Calculated properties

zincite (zinc oxide), potassium interstitial (K_i); r²SCAN; QTAIM charge of the K atom with the defect in the +1 charge state: 0.74 e
gas-phase dissociative ionization e⁻ + Mo(EtCp)(CO)2(NO) → Mo(CO)2(NO)⁺ + EtCp + 2 e⁻; B2GP-PLYP-D3(BJ)//ωB97X-D3(BJ) (remark: not checked against measurements); 0 K thermochemical threshold energy: 12.12 eV
V_O in a TiN(001)/a-Ta2O5/TiN(001) stack, interface #1, 9.0 Å from the electrode's outermost atomic layer, in amorphous Ta2O5, CN = 3 (Ta), 8.6×10¹³/cm²; LAK (remark: one site in one model; only metastable here; includes a wider rearrangement of the stack; not checked against measurements); E^f at E_F of the metal electrode, vs. O2 molecules: 5.56 eV; scavenging energy to move this site's O into the electrode (negative if favourable), on an inner site of the electrode's N, which is pushed towards the interface or into it: 6.11 eV; ΔE_scav for O from this site into a N vacancy already present in the electrode (< 0 favourable): 0.94 eV; ΔE for O transfer from this site to the nearest interface (negative = exothermic): 2.13 eV
fcc Cu(001) / bcc W(001) junction, stacking from bottom to top, 8:5 coincidence cell, strain ≤ 0.5%, close-packed rows rotated by 18° from one crystal to the next; PBEsol (remark: the same calculation in r2SCAN missed its lab check; an idealized interface); work of adhesion between lower Cu and upper W: 3.82 J/m²
SiF on Pt(111), 1.29 nm² of surface per periodic cell; rev-vdW-DF2; surface work function at 0.8 adsorbates/nm²: 5.95 eV; average Bader charge per adsorbate at a coverage of 0.8 nm⁻²: 1.35 e; surface work function at 2.3 adsorbates/nm²: 5.92 eV; average Bader charge per adsorbate at a coverage of 2.3 nm⁻²: 1.35 e; surface work function at 4.7 adsorbates/nm²: 6.14 eV; average Bader charge per adsorbate at a coverage of 4.7 nm⁻²: 1.31 e
gas-phase dissociative ionization e⁻ + GaCpMe2 → GaCpMe⁺ + CH3 + 2 e⁻; PBE0-D3(BJ)//ωB97X-D3(BJ) (remark: not checked against measurements); 0 K thermochemical threshold energy: 8.40 eV
Cu substituting for W at the (211) twin boundary in C11b WSi2, one solute atom per 0.85 nm²; RPBE (remark: not checked against measurements); free-surface minus interface segregation energy per solute atom (Rice-Wang, negative = embrittling), with the most stable site on either fracture surface: -1.61 eV
outward boron transport at the (0001)-oriented ruthenium surface, 1.7 B atoms/nm², from the lowest-energy site at a depth of 2.15–4.3 Å to the lowest-energy site within 2.15 Å below the surface; rev-vdW-DF2 (remark: not checked against measurements); ZPE-uncorrected overall barrier: 2.07 eV; change in the energy barrier on including zero-point energy: -0.02 eV; prefactor of the rate constant at 300 °C: 8.3e+12 s⁻¹
borosilicate glass (Si30B8O72 model, Si:B = 15:4), reaction B-O + H2O → B-OH + H-O of one molecule with one B-O bond, post-reaction structure for one representative 1.36 Å bond, target B linked to 3 O, leaving-group O linked to 1 B and 1 Si at 125° to that bond; r2SCAN+rVV10 (remark: the glass is a bond-switching model); Bader charge on the attacked B atom: 2.42 e; Bader effective charge of the departing O atom: -1.45 e; net atomic charge of the molecule's O from Bader analysis: -1.42 e; q_Bader(transferred H): 0.65 e
Ti_Si substitutional defect at the (131) twin boundary in C54-type TiSi2, one antisite atom per 0.73 nm², with a the shortest axis and c the longest; r²SCAN (remark: not checked against measurements); embrittling potency per antisite atom in the Rice-Wang model, in the sign convention negative = embrittler and positive = cohesion enhancer, for the most stable site on either fracture surface: -0.05 eV; ΔW_sep per area (antisite at its most stable site on either fracture surface): -0.01 J/m²; fracture-surface segregation energy of an antisite atom in TiSi2, from a bulk substitutional site to its most stable site on either fracture surface, negative if bound: -1.04 eV
glassy InGaZnO4, H atom (neighbours In at 1.81 Å (which has 4 O), In at 1.98 Å (3 O); nearest O at 2.94 and 3.11 Å) at an O vacancy holding one H (charge 0; as H on metal; the missing O was bonded to 2 In and 1 Zn; nearest metals In at 1.9 Å, In at 2.2 Å, Zn at 2.4 Å, Ga at 3.4 Å and Ga at 3.6 Å); r²SCAN (remark: a learned potential made the glass; it may ionize in a larger cell; this form is never the stable one in HSE06); s-channel spin population in the atom's projector augmented-wave sphere: 0.010 electrons
Cl/Si(001)-(2×1), reaction SiCl2(g) + Cl* → SiCl3* (insertion in a surface bond) at a surface Ge atom next to Si, cell cross-section 2.36 nm² parallel to the surface; RPBE//r2SCAN+rVV10 (remark: not checked against measurements); energy barrier measured from the adsorbed state: 0.66 eV; relative energy of the transition state (zero = separated reactants): 0.80 eV; barrier for the reverse reaction: 1.45 eV; energetic span of the reaction path (largest rise from any state to a later one): 0.80 eV